DFT results

crystal & symmetry & system & functional & result \\
\hline
BSc$_5$Se$_4$ & I4/m & - & r2SCAN meta-GGA & resistivity at 300 K of a square wire 8 nm wide in r2SCAN, with any correction for spin-orbit coupling 38.7 μΩ cm; Drude lifetime of the electrons at 300 K in r2SCAN, with any correction for spin-orbit coupling 12.6 fs; phonon-limited resistivity at 77 K by Ziman's formula 4.06 μΩ cm; plasma energy in r2SCAN, with any correction for spin-orbit coupling 3.61 eV; rise of the phonon-limited resistivity with temperature at 300 K in r2SCAN, with any correction for spin-orbit coupling 0.383 % per K; ratio of the highest to the lowest resistivity by direction in r2SCAN, with any correction for spin-orbit coupling 1.24 \\
Mg2Ag5 & C2/c & - & r2SCAN meta-GGA & resistivity at 300 K of a square wire 8 nm wide in r2SCAN, with any correction for spin-orbit coupling 16.2 μΩ cm; Drude lifetime of the electrons at 300 K in r2SCAN, with any correction for spin-orbit coupling 20.0 fs; phonon-limited resistivity at 77 K by Ziman's formula in r2SCAN, with any correction for spin-orbit coupling 0.88 μΩ cm; plasma energy in r2SCAN, with any correction for spin-orbit coupling 7.25 eV; rise of the phonon-limited resistivity with temperature at 300 K in r2SCAN, with any correction for spin-orbit coupling 0.352 % per K; ratio of the highest to the lowest resistivity by direction 1.64 \\
GeS$_5$Sc$_5$ & C2/m & - & r2SCAN meta-GGA & resistivity at 300 K of a square wire 8 nm wide in r2SCAN, with any correction for spin-orbit coupling 44.3 μΩ cm; Drude lifetime of the electrons at 300 K in r2SCAN, with any correction for spin-orbit coupling 21.5 fs; phonon-limited resistivity at 77 K by Ziman's formula in r2SCAN, with any correction for spin-orbit coupling 2.32 μΩ cm; plasma energy in r2SCAN, with any correction for spin-orbit coupling 2.95 eV; rise of the phonon-limited resistivity with temperature at 300 K in r2SCAN, with any correction for spin-orbit coupling 0.401 % per K; ratio of the highest to the lowest resistivity by direction in r2SCAN, with any correction for spin-orbit coupling 1.26 \\
A15 GaMo$_3$ & - & - & r2SCAN meta-GGA & resistivity at 300 K of a square wire 8 nm wide in r2SCAN, with any correction for spin-orbit coupling 47.3 μΩ cm; Drude lifetime of the electrons at 300 K in r2SCAN, with any correction for spin-orbit coupling 10.2 fs; phonon-limited resistivity at 77 K by Ziman's formula in r2SCAN, with any correction for spin-orbit coupling 2.86 μΩ cm; plasma energy in r2SCAN, with any correction for spin-orbit coupling 4.34 eV; rise of the phonon-limited resistivity with temperature at 300 K in r2SCAN, with any correction for spin-orbit coupling 0.380 % per K; ratio of the highest to the lowest resistivity by direction in r2SCAN, with any correction for spin-orbit coupling 1.00 \\
OTi$_6$ & P$\bar{3}$1c & - & r2SCAN meta-GGA & resistivity at 300 K of a square wire 8 nm wide in r2SCAN, with any correction for spin-orbit coupling 118.5 μΩ cm; Drude lifetime of the electrons at 300 K in r2SCAN, with any correction for spin-orbit coupling 10.9 fs; phonon-limited resistivity at 77 K by Ziman's formula in r2SCAN, with any correction for spin-orbit coupling 12.99 μΩ cm; plasma energy in r2SCAN, with any correction for spin-orbit coupling 2.17 eV; rise of the phonon-limited resistivity with temperature at 300 K 0.375 % per K; ratio of the highest to the lowest resistivity by direction in r2SCAN, with any correction for spin-orbit coupling 1.12 \\
GeNiTm & Pnma & - & r2SCAN meta-GGA & resistivity at 300 K of a square wire 8 nm wide in r2SCAN, with any correction for spin-orbit coupling 35.8 μΩ cm; Drude lifetime of the electrons at 300 K in r2SCAN, with any correction for spin-orbit coupling 10.1 fs; phonon-limited resistivity at 77 K by Ziman's formula in r2SCAN, with any correction for spin-orbit coupling 6.05 μΩ cm; plasma energy in r2SCAN, with any correction for spin-orbit coupling 3.75 eV; rise of the phonon-limited resistivity with temperature at 300 K in r2SCAN, with any correction for spin-orbit coupling 0.354 % per K; ratio of the highest to the lowest resistivity by direction in r2SCAN, with any correction for spin-orbit coupling 1.87 \\
AsTiZr & I4/mmm & - & r2SCAN meta-GGA & resistivity at 300 K of a square wire 8 nm wide in r2SCAN, with any correction for spin-orbit coupling 31.9 μΩ cm; Drude lifetime of the electrons at 300 K in r2SCAN, with any correction for spin-orbit coupling 19.0 fs; phonon-limited resistivity at 77 K by Ziman's formula in r2SCAN, with any correction for spin-orbit coupling 2.17 μΩ cm; plasma energy in r2SCAN, with any correction for spin-orbit coupling 3.56 eV; rise of the phonon-limited resistivity with temperature at 300 K 0.388 % per K; ratio of the highest to the lowest resistivity by direction in r2SCAN, with any correction for spin-orbit coupling 3.83 \\
CV$_2$Zn MAX phase & - & - & r2SCAN meta-GGA & resistivity at 300 K of a square wire 8 nm wide in r2SCAN, with any correction for spin-orbit coupling 84.6 μΩ cm; Drude lifetime of the electrons at 300 K in r2SCAN, with any correction for spin-orbit coupling 17.3 fs; phonon-limited resistivity at 77 K by Ziman's formula in r2SCAN, with any correction for spin-orbit coupling 6.60 μΩ cm; plasma energy in r2SCAN, with any correction for spin-orbit coupling 2.23 eV; rise of the phonon-limited resistivity with temperature at 300 K 0.405 % per K; ratio of the highest to the lowest resistivity by direction in r2SCAN, with any correction for spin-orbit coupling 1.05 \\
Ti3Ga2N & P4132 & - & r2SCAN meta-GGA & resistivity at 300 K of a square wire 8 nm wide in r2SCAN, with any correction for spin-orbit coupling 106.6 μΩ cm; Drude lifetime of the electrons at 300 K in r2SCAN, with any correction for spin-orbit coupling 12.2 fs; phonon-limited resistivity at 77 K by Ziman's formula 6.19 μΩ cm; plasma energy in r2SCAN, with any correction for spin-orbit coupling 2.36 eV; rise of the phonon-limited resistivity with temperature at 300 K in r2SCAN, with any correction for spin-orbit coupling 0.412 % per K; ratio of the highest to the lowest resistivity by direction in r2SCAN, with any correction for spin-orbit coupling 1.00 \\
B27-BTi & - & - & r2SCAN meta-GGA & resistivity at 300 K of a square wire 8 nm wide in r2SCAN, with any correction for spin-orbit coupling 14.7 μΩ cm; Drude lifetime of the electrons at 300 K in r2SCAN, with any correction for spin-orbit coupling 15.5 fs; phonon-limited resistivity at 77 K by Ziman's formula in r2SCAN, with any correction for spin-orbit coupling 0.73 μΩ cm; plasma energy in r2SCAN, with any correction for spin-orbit coupling 4.48 eV; rise of the phonon-limited resistivity with temperature at 300 K in r2SCAN, with any correction for spin-orbit coupling 0.467 % per K; ratio of the highest to the lowest resistivity by direction in r2SCAN, with any correction for spin-orbit coupling 2.56 \\
SiZr$_2$ & I4/mcm & - & r2SCAN meta-GGA & resistivity at 300 K of a square wire 8 nm wide in r2SCAN, with any correction for spin-orbit coupling 20.0 μΩ cm; Drude lifetime of the electrons at 300 K in r2SCAN, with any correction for spin-orbit coupling 19.1 fs; phonon-limited resistivity at 77 K by Ziman's formula in r2SCAN, with any correction for spin-orbit coupling 2.44 μΩ cm; plasma energy in r2SCAN, with any correction for spin-orbit coupling 3.54 eV; rise of the phonon-limited resistivity with temperature at 300 K 0.380 % per K; ratio of the highest to the lowest resistivity by direction in r2SCAN, with any correction for spin-orbit coupling 2.61 \\
Ga$_2$O$_2$Sc$_5$ & Imma & - & r2SCAN meta-GGA & resistivity at 300 K of a square wire 8 nm wide in r2SCAN, with any correction for spin-orbit coupling 90.4 μΩ cm; Drude lifetime of the electrons at 300 K in r2SCAN, with any correction for spin-orbit coupling 11.1 fs; phonon-limited resistivity at 77 K by Ziman's formula in r2SCAN, with any correction for spin-orbit coupling 20.92 μΩ cm; plasma energy in r2SCAN, with any correction for spin-orbit coupling 1.87 eV; rise of the phonon-limited resistivity with temperature at 300 K 0.370 % per K; ratio of the highest to the lowest resistivity by direction in r2SCAN, with any correction for spin-orbit coupling 3.48 \\
CuGa$_5$Ti$_4$ & P4/m & - & r2SCAN meta-GGA & resistivity at 300 K of a square wire 8 nm wide in r2SCAN, with any correction for spin-orbit coupling 62.8 μΩ cm; Drude lifetime of the electrons at 300 K in r2SCAN, with any correction for spin-orbit coupling 11.1 fs; phonon-limited resistivity at 77 K by Ziman's formula in r2SCAN, with any correction for spin-orbit coupling 5.86 μΩ cm; plasma energy in r2SCAN, with any correction for spin-orbit coupling 3.10 eV; rise of the phonon-limited resistivity with temperature at 300 K in r2SCAN, with any correction for spin-orbit coupling 0.378 % per K; ratio of the highest to the lowest resistivity by direction 1.26 \\
Ni$_4$Si$_4$Zr$_3$ & Immm & - & r2SCAN meta-GGA & resistivity at 300 K of a square wire 8 nm wide in r2SCAN, with any correction for spin-orbit coupling 66.5 μΩ cm; Drude lifetime of the electrons at 300 K in r2SCAN, with any correction for spin-orbit coupling 51.4 fs; phonon-limited resistivity at 77 K by Ziman's formula in r2SCAN, with any correction for spin-orbit coupling 3.65 μΩ cm; plasma energy in r2SCAN, with any correction for spin-orbit coupling 1.72 eV; rise of the phonon-limited resistivity with temperature at 300 K 0.390 % per K; ratio of the highest to the lowest resistivity by direction in r2SCAN, with any correction for spin-orbit coupling 3.84 \\
PPd$_5$Zn & P4/mmm & - & r2SCAN meta-GGA & resistivity at 300 K of a square wire 8 nm wide in r2SCAN, with any correction for spin-orbit coupling 21.4 μΩ cm; Drude lifetime of the electrons at 300 K in r2SCAN, with any correction for spin-orbit coupling 18.5 fs; phonon-limited resistivity at 77 K by Ziman's formula in r2SCAN, with any correction for spin-orbit coupling 2.17 μΩ cm; plasma energy in r2SCAN, with any correction for spin-orbit coupling 4.66 eV; rise of the phonon-limited resistivity with temperature at 300 K in r2SCAN, with any correction for spin-orbit coupling 0.359 % per K; ratio of the highest to the lowest resistivity by direction in r2SCAN, with any correction for spin-orbit coupling 1.22 \\
ScNiSi & Pnma & - & r2SCAN meta-GGA & resistivity at 300 K of a square wire 8 nm wide in r2SCAN, with any correction for spin-orbit coupling 28.9 μΩ cm; Drude lifetime of the electrons at 300 K in r2SCAN, with any correction for spin-orbit coupling 11.8 fs; phonon-limited resistivity at 77 K by Ziman's formula in r2SCAN, with any correction for spin-orbit coupling 4.62 μΩ cm; plasma energy in r2SCAN, with any correction for spin-orbit coupling 3.41 eV; rise of the phonon-limited resistivity with temperature at 300 K 0.378 % per K; ratio of the highest to the lowest resistivity by direction in r2SCAN, with any correction for spin-orbit coupling 3.36 \\
C54 Ge$_2$Ti & - & - & r2SCAN meta-GGA & resistivity at 300 K of a square wire 8 nm wide in r2SCAN, with any correction for spin-orbit coupling 28.2 μΩ cm; Drude lifetime of the electrons at 300 K in r2SCAN, with any correction for spin-orbit coupling 14.0 fs; phonon-limited resistivity at 77 K by Ziman's formula in r2SCAN, with any correction for spin-orbit coupling 1.73 μΩ cm; plasma energy in r2SCAN, with any correction for spin-orbit coupling 5.02 eV; rise of the phonon-limited resistivity with temperature at 300 K in r2SCAN, with any correction for spin-orbit coupling 0.378 % per K; ratio of the highest to the lowest resistivity by direction in r2SCAN, with any correction for spin-orbit coupling 1.19 \\
rock-salt LaO & - & - & r2SCAN meta-GGA & resistivity at 300 K of a square wire 8 nm wide in r2SCAN, with any correction for spin-orbit coupling 40.9 μΩ cm; Drude lifetime of the electrons at 300 K in r2SCAN, with any correction for spin-orbit coupling 3.4 fs; phonon-limited resistivity at 77 K by Ziman's formula in r2SCAN, with any correction for spin-orbit coupling 5.29 μΩ cm; plasma energy in r2SCAN, with any correction for spin-orbit coupling 6.68 eV; rise of the phonon-limited resistivity with temperature at 300 K in r2SCAN, with any correction for spin-orbit coupling 0.365 % per K; ratio of the highest to the lowest resistivity by direction in r2SCAN, with any correction for spin-orbit coupling 1.00 \\
beta-NNb$_2$ & - & - & r2SCAN meta-GGA & resistivity at 300 K of a square wire 8 nm wide in r2SCAN, with any correction for spin-orbit coupling 38.2 μΩ cm; Drude lifetime of the electrons at 300 K 9.9 fs; phonon-limited resistivity at 77 K by Ziman's formula in r2SCAN, with any correction for spin-orbit coupling 4.22 μΩ cm; plasma energy in r2SCAN 3.89 eV; rise of the phonon-limited resistivity with temperature at 300 K in r2SCAN, with any correction for spin-orbit coupling 0.385 % per K; ratio of the highest to the lowest resistivity by direction in r2SCAN, with any correction for spin-orbit coupling 1.34 \\
MoPd$_8$ & I4/mmm & - & r2SCAN meta-GGA & resistivity at 300 K of a square wire 8 nm wide in r2SCAN, with any correction for spin-orbit coupling 30.2 μΩ cm; Drude lifetime of the electrons at 300 K in r2SCAN, with any correction for spin-orbit coupling 17.8 fs; phonon-limited resistivity at 77 K by Ziman's formula in r2SCAN, with any correction for spin-orbit coupling 2.87 μΩ cm; plasma energy in r2SCAN, with any correction for spin-orbit coupling 3.99 eV; rise of the phonon-limited resistivity with temperature at 300 K in r2SCAN, with any correction for spin-orbit coupling 0.357 % per K; ratio of the highest to the lowest resistivity by direction 1.12 \\
CInNb$_2$ MAX phase & - & - & r2SCAN meta-GGA & resistivity at 300 K of a square wire 8 nm wide in r2SCAN, with any correction for spin-orbit coupling 32.7 μΩ cm; Drude lifetime of the electrons at 300 K in r2SCAN, with any correction for spin-orbit coupling 11.3 fs; phonon-limited resistivity at 77 K by Ziman's formula in r2SCAN, with any correction for spin-orbit coupling 2.82 μΩ cm; plasma energy in r2SCAN, with any correction for spin-orbit coupling 4.24 eV; rise of the phonon-limited resistivity with temperature at 300 K in r2SCAN, with any correction for spin-orbit coupling 0.402 % per K; ratio of the highest to the lowest resistivity by direction 2.03 \\
N$_3$Sc$_4$ & R$\bar{3}$m & - & r2SCAN meta-GGA & resistivity at 300 K of a square wire 8 nm wide in r2SCAN, with any correction for spin-orbit coupling 34.7 μΩ cm; Drude lifetime of the electrons at 300 K in r2SCAN, with any correction for spin-orbit coupling 25.7 fs; phonon-limited resistivity at 77 K by Ziman's formula in r2SCAN, with any correction for spin-orbit coupling 0.90 μΩ cm; plasma energy in r2SCAN 2.87 eV; rise of the phonon-limited resistivity with temperature at 300 K in r2SCAN, with any correction for spin-orbit coupling 0.491 % per K; ratio of the highest to the lowest resistivity by direction in r2SCAN, with any correction for spin-orbit coupling 6.18 \\
Li3AgGa & P21/m & - & r2SCAN meta-GGA & resistivity at 300 K of a square wire 8 nm wide in r2SCAN, with any correction for spin-orbit coupling 26.5 μΩ cm; Drude lifetime of the electrons at 300 K in r2SCAN, with any correction for spin-orbit coupling 11.8 fs; phonon-limited resistivity at 77 K by Ziman's formula in r2SCAN, with any correction for spin-orbit coupling 2.88 μΩ cm; plasma energy in r2SCAN, with any correction for spin-orbit coupling 4.84 eV; rise of the phonon-limited resistivity with temperature at 300 K in r2SCAN, with any correction for spin-orbit coupling 0.372 % per K; ratio of the highest to the lowest resistivity by direction in r2SCAN, with any correction for spin-orbit coupling 2.37 \\
Ag$_3$Cu$_2$Li$_4$ & P$\bar{1}$ & - & r2SCAN meta-GGA & resistivity at 300 K of a square wire 8 nm wide in r2SCAN, with any correction for spin-orbit coupling 22.0 μΩ cm; Drude lifetime of the electrons at 300 K 13.6 fs; phonon-limited resistivity at 77 K by Ziman's formula in r2SCAN, with any correction for spin-orbit coupling 1.41 μΩ cm; plasma energy in r2SCAN 6.44 eV; rise of the phonon-limited resistivity with temperature at 300 K in r2SCAN, with any correction for spin-orbit coupling 0.372 % per K; ratio of the highest to the lowest resistivity by direction in r2SCAN, with any correction for spin-orbit coupling 1.56 \\
ZrRu3C & Pm-3m & - & r2SCAN meta-GGA & resistivity at 300 K of a square wire 8 nm wide in r2SCAN, with any correction for spin-orbit coupling 36.9 μΩ cm; Drude lifetime of the electrons at 300 K in r2SCAN, with any correction for spin-orbit coupling 24.2 fs; phonon-limited resistivity at 77 K by Ziman's formula in r2SCAN, with any correction for spin-orbit coupling 1.35 μΩ cm; plasma energy in r2SCAN, with any correction for spin-orbit coupling 4.18 eV; rise of the phonon-limited resistivity with temperature at 300 K in r2SCAN, with any correction for spin-orbit coupling 0.380 % per K; ratio of the highest to the lowest resistivity by direction in r2SCAN, with any correction for spin-orbit coupling 1.00 \\
B$_2$Mo$_3$ & P4/mbm & - & r2SCAN meta-GGA & resistivity at 300 K of a square wire 8 nm wide in r2SCAN, with any correction for spin-orbit coupling 29.3 μΩ cm; Drude lifetime of the electrons at 300 K 6.75 fs; phonon-limited resistivity at 77 K by Ziman's formula in r2SCAN, with any correction for spin-orbit coupling 2.14 μΩ cm; plasma energy in r2SCAN 5.80 eV; rise of the phonon-limited resistivity with temperature at 300 K in r2SCAN, with any correction for spin-orbit coupling 0.406 % per K; ratio of the highest to the lowest resistivity by direction in r2SCAN, with any correction for spin-orbit coupling 1.46 \\
Ti2C & Fd-3m & - & r2SCAN meta-GGA & resistivity at 300 K of a square wire 8 nm wide in r2SCAN, with any correction for spin-orbit coupling 47.9 μΩ cm; Drude lifetime of the electrons at 300 K in r2SCAN, with any correction for spin-orbit coupling 24.0 fs; phonon-limited resistivity at 77 K by Ziman's formula 1.91 μΩ cm; plasma energy in r2SCAN, with any correction for spin-orbit coupling 2.73 eV; rise of the phonon-limited resistivity with temperature at 300 K in r2SCAN, with any correction for spin-orbit coupling 0.445 % per K; ratio of the highest to the lowest resistivity by direction in r2SCAN, with any correction for spin-orbit coupling 1.00 \\
BCuNi$_2$ & Cmcm & spin-orbit: if heavy & r2SCAN meta-GGA & resistivity at 300 K of a square wire 8 nm wide in r2SCAN, with any correction for spin-orbit coupling 18.7 μΩ cm \\
ZrB & R-3m & - & r2SCAN meta-GGA & resistivity at 300 K of a square wire 8 nm wide in r2SCAN, with any correction for spin-orbit coupling 25.7 μΩ cm; Drude lifetime of the electrons at 300 K 20.1 fs; phonon-limited resistivity at 77 K by Ziman's formula in r2SCAN, with any correction for spin-orbit coupling 1.76 μΩ cm; plasma energy in r2SCAN 3.75 eV; rise of the phonon-limited resistivity with temperature at 300 K in r2SCAN, with any correction for spin-orbit coupling 0.408 % per K; ratio of the highest to the lowest resistivity by direction in r2SCAN, with any correction for spin-orbit coupling 4.19 \\
Ba5Mg4Zn4 & I4/m & - & r2SCAN meta-GGA & resistivity at 300 K of a square wire 8 nm wide in r2SCAN, with any correction for spin-orbit coupling 99.4 μΩ cm; Drude lifetime of the electrons at 300 K in r2SCAN, with any correction for spin-orbit coupling 5.5 fs; phonon-limited resistivity at 77 K by Ziman's formula in r2SCAN, with any correction for spin-orbit coupling 35.03 μΩ cm; plasma energy in r2SCAN, with any correction for spin-orbit coupling 2.39 eV; rise of the phonon-limited resistivity with temperature at 300 K in r2SCAN, with any correction for spin-orbit coupling 0.341 % per K; ratio of the highest to the lowest resistivity by direction 2.83 \\
Ca$_4$Ga$_3$Si & Pmm2 & - & r2SCAN meta-GGA & resistivity at 300 K of a square wire 8 nm wide in r2SCAN, with any correction for spin-orbit coupling 45.8 μΩ cm; Drude lifetime of the electrons at 300 K in r2SCAN, with any correction for spin-orbit coupling 11.5 fs; phonon-limited resistivity at 77 K by Ziman's formula in r2SCAN, with any correction for spin-orbit coupling 8.03 μΩ cm; plasma energy in r2SCAN, with any correction for spin-orbit coupling 2.99 eV; rise of the phonon-limited resistivity with temperature at 300 K in r2SCAN, with any correction for spin-orbit coupling 0.357 % per K; ratio of the highest to the lowest resistivity by direction 4.72 \\
Pd2Si & P-62m & - & r2SCAN meta-GGA & resistivity at 300 K of a square wire 8 nm wide in r2SCAN, with any correction for spin-orbit coupling 34.7 μΩ cm; Drude lifetime of the electrons at 300 K in r2SCAN, with any correction for spin-orbit coupling 11.0 fs; phonon-limited resistivity at 77 K by Ziman's formula in r2SCAN, with any correction for spin-orbit coupling 4.46 μΩ cm; plasma energy in r2SCAN, with any correction for spin-orbit coupling 4.52 eV; rise of the phonon-limited resistivity with temperature at 300 K in r2SCAN, with any correction for spin-orbit coupling 0.352 % per K; ratio of the highest to the lowest resistivity by direction in r2SCAN, with any correction for spin-orbit coupling 1.37 \\